| Compound | Symmetry | Functional | Compression modulus [GPa] | observed |
|---|---|---|---|---|
| Pb3S2Se | P-3m1 | SevenNet-0 (machine-learned potential) | 47 | - |
| Cd5SeTe4 | R3m | SevenNet-0 (machine-learned potential) | 35 | - |
| Sc3InAlGaN6 | Cm | MACE-MPA-0 (machine-learned potential) | 196 | - |
| 3C-SiC | F-43m | DFT (r2SCAN) | 227 | bulk modulus = 220 GPa (β) |
| MoWSi4 | Cmmm | PET-OMat-S (machine-learned potential) | 209 | - |
| SnSi2Ge3 | P3m1 | DFT-PBEsol | 69 | - |
| TiCrSe2 | P-3m1 | PET-OMat-S (machine-learned potential) | 72 | - |
| CoNiCu | P3m1 | PET-OMat-S (machine-learned potential) | 177 | - |
| TiSiO4 | I41md | MACE-MPA-0 (machine-learned potential) | 244 | - |
| RhCo4 | Immm | MACE-MPA-0 (machine-learned potential) | 210 | - |
| Hf3ZrN4 | Pm-3m | DFT (r2SCAN) | 285 | - |
| Mg6TeSe5 | P31m | MACE-MPA-0 (machine-learned potential) | 45 | - |